Nb on Mo's site beside a vacancy of S in free-standing monolayer 2H-MoS2 / r2SCAN+rVV10 (remark: a lower bound, as the guest's own compounds aren't counted; not checked against measurements) / formation energy at q = 0 under molybdenum-rich conditions with body-centered cubic niobium as the Nb source 1.00 eV / formation energy at q = 0 under sulfur-rich conditions with body-centered cubic niobium as the Nb source -0.39 eV